DFT results

Al4NP3 in No. 160
functional: r2SCAN meta-GGA
remark: without LO-TO splitting
highest phonon wavenumber at q = 0 (without LO–TO splitting): 700 cm^-1

ZrNi5As in No. 123
functional: HSE06 hybrid DFT
density of states N(E) averaged over approximately EF ± 0.4 eV: 0.311 states/eV per atom

Sr2SnPbH12 in No. 148
functional: SevenNet-l3i5 (machine-learned potential)
frequency of the highest optical mode at Γ in the computed cell: 1772 cm^-1

SrCaPd2O6 in No. 38
functional: DD-r2SCANH
calculated VBM–CBM gap: 1.8 eV

Ni8SnAs2(100) surface in No. 2, 4.1 Å film
functional: r2SCAN meta-GGA
surface energy σ: 1.5 J/m²

RuRh4 in C2/m, neutral Ru-on-Rh antisite, 30-atom cell
functional: vdW-DF-C09
density of states N(E) averaged over approximately EF ± 0.4 eV: 1.210 states/eV per atom

Mg2ZnSi in Amm2, (010) surface, 5.8 Å film
functional: MS-PBEl
density of states N(E) averaged over approximately EF ± 0.2 eV: 0.430 states/eV per atom

Mg4CuO5(110) surface in No. 139, 8.4 Å film
functional: DFT-LDA
remark: doubtful: it includes the strain energy of another functional's geometry
surface energy σ: 1.2 J/m²

AgBS2(001) surface in No. 15, 6.9 Å film
functional: DFT-LDA
ionization energy: 6.2 eV

HfZrTi2As2 in Cmcm
functional: DFT (PBEsol)
enthalpy of formation: -1.0 eV/atom

HZO in No. 7
functional: DFT (PBEsol)
cell volume per atom: 11 Å3/atom

lithium monoarsenide(100) surface in No. 14, 10.2 Å film
functional: DFT (PBEsol)
surface energy σ: 0.3 J/m²

Mg2Sn2GeO8(100) surface in No. 12, 5.0 Å film
functional: DFT (PBEsol)
ionization energy: 7.1 eV

BaMg2Au in No. 160, palladium atom occupying a gold lattice site, 1 in 8
functional: r2SCAN+D3(BJ)-ATM
density of states N(E) averaged over approximately EF ± 0.4 eV: 0.657 states/eV per atom

Li3AcBi2(11-20) surface in No. 164, 7.1 Å film
functional: DFT (PBEsol)
surface energy σ: 0.7 J/m²

InB3P2As2 in Amm2, neutral As vacancy, 72-atom cell
functional: r2SCAN+D3(BJ)-ATM+SOC
density of states N(E) averaged over approximately EF ± 0.4 eV: 0.121 states/eV per atom

GdIrIn in P31m, Rh substituting for Ir (next to 6 Gd and 3 In), 1 in 9
functional: HSEsol
density of states N(E) averaged over approximately EF ± 0.4 eV: 0.516 states/eV per atom
spin polarization near EF: 9.45 %
total magnetization of the cell: 64.58 μ_B
highest spin moment of any atom: 7.121 μ_B

Ta4MnSi in P4/mcc
functional: DFT (PBEsol)
softest optical mode frequency at q = 0 (negative if unstable): 63.70 cm^-1

Pt3NiAl5(11-20) surface in No. 156, 8.3 Å film
functional: r2SCAN meta-GGA
density of states N(E) averaged over approximately EF ± 0.2 eV: 0.533 states/eV per atom

Sc3IrO in No. 167
functional: SevenNet-0 (machine-learned potential)
remark: without LO-TO splitting
highest phonon wavenumber at q = 0 (without LO–TO splitting): 367 cm^-1

Ti2Co2Ni2GaAl in P-4m2, neutral Co-on-Ga antisite, 32-atom cell, from the pure elements
functional: r2SCAN meta-GGA
energy of formation: 1.6 eV

LaY2In(100) surface in No. 119, 9.5 Å film
functional: rMS-RPBEl
density of states N(E) averaged over approximately EF ± 0.2 eV: 1.407 states/eV per atom

IrRhCoCu(11-20) surface in No. 156, 7.9 Å film
functional: DFT (PBEsol)
avg. NN distance rNN: 2.473 Å
slab thickness d between the centres of the outermost atoms: 6.487 Å
shortest interatomic distance: 2.413 Å

AlSnO3 in P-31m
functional: DFT (PBEsol)
remark: without LO-TO splitting
highest phonon wavenumber at q = 0 (without LO–TO splitting): 738 cm^-1

HfNb2Ir9 in P-3m1
functional: SevenNet-0 (machine-learned potential)
enthalpy of formation: -0.7 eV/atom

Mg2YAs2(10-11) surface in No. 164, 13.1 Å film
functional: DFT-LDA
work function Φ: 2.8 eV

tantalum disulfide in No. 166
functional: r2SCAN meta-GGA
density of states N(E) averaged over approximately EF ± 0.4 eV: 0.436 states/eV per atom

YbPdPb in No. 189
functional: BEEF-vdW
remark: doubtful: it includes the strain energy of another functional's geometry
enthalpy of formation: -0.7 eV/atom

Hf3Mo2Pd(010) surface in No. 65, 13.7 Å film
functional: DFT (PBEsol)
density of states N(E) averaged over approximately EF ± 0.2 eV: 1.016 states/eV per atom

Sc2Cu2Si3 in No. 11, neutral copper-on-scandium antisite (12-fold site), 28-atom cell
functional: HSE06 hybrid DFT
density of states N(E) averaged over approximately EF ± 0.4 eV: 0.176 states/eV per atom

Y2RhPt5 in No. 55, neutral platinum-on-rhodium antisite, 32-atom cell, from the pure elements
functional: r2SCAN+SOC
remark: doubtful: it includes the strain energy of another functional's geometry
energy of formation: -0.6 eV

HfZrW4O16 in C2/m
functional: r2SCAN+D3(BJ)
CBM effective mass: 0.84 mₑ